DFT (PBEsol) predicts that Be2SnSiP4 [No. 82] ((001) in-plane biaxial strain of +1%) has a computed band gap of 0.83 eV. DD-r2SCANH gives Cs2CaI4 [I4/mmm] a computed band gap of 6.27 eV. DFT (LDA) gives Hg2I4BrCl [No. 1] a computed band gap of 1.76 eV. r2SCAN+D4 predicts that RbCaSbI6 [P312] (-0.75% biaxial strain in the (0001) plane) has a computed band gap of 2.79 eV. hybrid DFT (HSE06) predicts that NaLiBeS2 (sodium lithium beryllium sulfide) [No. 46] has a computed band gap of 5.11 eV. MVS gives Sn3S2Se4 [No. 156] a computed band gap of 1.17 eV. B1WC predicts that Ba2Tl2O5 (barium thallium oxide) [No. 46] ((001) in-plane biaxial strain of +2.4%) has a computed band gap of 0.00 eV. hybrid DFT (HSE06) predicts that Cu2ZnSiS3Se [No. 8] has a computed band gap of 2.30 eV.